Simulation summary

crystal & symmetry & system & functional & cleavage energy [J m⁻²] \\
\hline
Mo3S4SeTe & Cm & sheet, 1 layer & PBE+D3(BJ) & 0.5 \\